Simulation summary

Task: estimate the DFT (LDA) result for SrZn2F6 (C2/m).
Answer: bulk modulus K 67 GPa